First-principles data

Compound	Space group	System	lab value	Functional	Remark	Result
tetragonal AgGaS₂	-	-	refractive index = 2.32 (chalcopyrite)	PBEsol	-	onset energy of strong light absorption (abs. coeff. 10/μm) 2.448 eV; R(589 nm) 26.67 %; RI at 589 nm 3.108; extinction coefficient at 589 nm 0.276; RI at 193 nm 2.415; extinction coefficient at 193 nm 1.888
InAl₃PSb₃	#25	-	-	SOGGA11	doubtful: the gap is so narrow that the bands may be inverted	reciprocal of the direction-averaged inverse hole effective mass 0.159 m_e
lithium chromium bromide (Li₂CrBr₅)	#8	-	-	HSE06	-	max. atomic spin moment m_s 3.025 μ_B
tantalum molybdenum nitride (Ta₃MoN₂)	#156	-	-	HSE06	-	enthalpy of formation -0.68 eV/atom
C₉H₃Cl₂NO₂S	#15	-	-	HSE06+D3	-	distance from carbon to the closest atom in its first coordination shell 1.076 Å; distance from C to its farthest first-shell neighbor 1.415 Å
intermetallic Au₃Mg	#139	uniaxial strain ∥ [001]: +2%	-	AM05	-	calculated energy band gap 0.00 eV
copper oxide (CuO)	#12	-	-	PBEsol	-	mean density of states in a window of roughly ±0.2 eV centred on E_F 0.522 states/eV per atom; average Fermi velocity 2.589 10⁵ m/s
lithium ruthenium oxide (Li₅RuO₄)	#12	-	-	HSE12s	-	calculated energy band gap 3.21 eV
Pb3Ge5Se2Te6	Cm	+0.5% uniaxial strain along [100]	-	PBEsol	-	average volume per atom 27.7 Å³/atom
intermetallic Re₃Ir	#221	-	-	BEEF-vdW	-	average volume per atom 14.8 Å³/atom
Ba2ScBiPb2O9	Cmmm	-	-	revTPSS	doubtful: it includes the strain energy of another functional's geometry	enthalpy of formation -1.89 eV/atom
intermetallic NbNi₅Pd₃	#44	in the unit cell of NbPd₃Au₅	-	PBEsol+DMFT	-	calculated energy band gap 0.00 eV
TaOF₂	#123	-	-	r2SCAN	-	single-crystal elastic constant C13 31.89 GPa; single-crystal elastic constant C33 594.9 GPa; single-crystal elastic constant C44 27.00 GPa; Poisson's ratio from the Hill-averaged bulk and shear moduli 0.362; longitudinal wave speed c_L in a polycrystal 5.960 km s⁻¹; transverse sound velocity v_t of the polycrystalline aggregate 2.772 km s⁻¹
Ti2Co8NiGa	P3m1	-	-	MACE-MPA-0 (machine-learned potential)	-	single-crystal elastic constant C44 46.09 GPa; Poisson's ratio from the Hill-averaged bulk and shear moduli 0.354; longitudinal wave speed c_L in a polycrystal 5.763 km s⁻¹; transverse sound velocity v_t of the polycrystalline aggregate 2.740 km s⁻¹; Θ_D (elastic) 399.1 K
intermetallic Ti₈V₃CrIr₄	#221	-	-	PBEsol	-	mean density of states in a window of roughly ±0.4 eV centred on E_F 1.052 states/eV per atom; spin polarization near the Fermi level -25.75 %; max. atomic spin moment m_s 1.047 μ_B
AuLi2	Immm	-	-	r2SCAN	doubtful	unit cell dimension a 2.788 Å; unit cell dimension b 3.949 Å; cell parameter along the c axis 8.154 Å; nearest-neighbor distance averaged over all atoms 2.653 Å; smallest separation between any gold atom and another atom 2.746 Å
La5CSe4	I4	-	-	r2SCAN	-	average volume per atom 27.2 Å³/atom
D8m W₅Si₃	-	-	-	r2SCAN	-	mean density of states in a window of roughly ±0.4 eV centred on E_F 0.532 states/eV per atom
uranium nickel germanide (UNi₂Ge₂)	#139	+3% biaxial strain in (100), no Poisson relaxation	-	LDA	-	mean density of states in a window of roughly ±0.4 eV centred on E_F 1.851 states/eV per atom; max. atomic spin moment m_s 1.889 μ_B
Pb₄Sb₆S₁₃	#1	1.5 GPa	-	r2SCAN+rVV10	-	calculated E_g^dir 1.136 eV
VPd5As	P4/mmm	-	-	PET-OMat-S (machine-learned potential)	-	B_0 151 GPa
Rb₃NbSe₃Te	#36	ordering with Cm symmetry, 40% of pairs unlike	-	MS2	doubtful: it includes the strain energy of another functional's geometry	ΔE relative to the R3m configuration -0.102 meV/atom
indium gallium aluminum arsenide (In₃Ga₄AlAs₈)	#6	-1% biaxial strain parallel to (010)	-	GW (G0W0@r2SCAN)	-	calculated energy band gap 0.86 eV
indium gallium selenide (In₅Ga₃Se₈)	#156	-	-	MACE-MPA-0+D3(BJ) (machine-learned potential)	-	B_0 31 GPa